Simulation summary

We ran r2SCAN+rVV10//rev-vdW-DF2 on MoCl₅* → MoCl₄* + Cl* on Mo(110) already carrying 23.2 × 10¹⁴ B adatoms/cm² (1.12 nm² cell) (remark: this method puts whole depositions too far uphill; an adsorbed state may be short-lived) and found that its energy change of the surface reaction, each species adsorbed on its own is -3.21 eV.
We ran optB88-vdW//r2SCAN+rVV10 on the reaction OctSH → C8H17S* + H* (by S-H scission, opening one of the surface's Si-O bonds; OctSH = 1-octanethiol) on methyl-terminated amorphous SiO₂ with residual OH (2.8 Si-CH₃ and 1.4 OH per nm²), a model of SiOCH (2.90 nm² cell) (remark: not checked against measurements; one patch of a glass that a learned potential made; the slab may have a lower form) and found that its E(adsorbed products) − E(separated reactants) is -0.69 eV.
When the step in which adsorbed CH₂C(C)C(C)CHO and adsorbed O react to give adsorbed CH₂C(C)C(C)CO and adsorbed OH on Ru(0001) is calculated with rev-vdW-DF2 (remark: not checked against measurements), the energy change of the surface reaction, each species adsorbed on its own is 0.90 eV.
When the reaction CpH* → (Cp)* + H* on W(110) is calculated with optB88-vdW//rev-vdW-DF2 (remark: not checked against measurements), the energy change of the surface reaction, each species adsorbed on its own is -0.55 eV.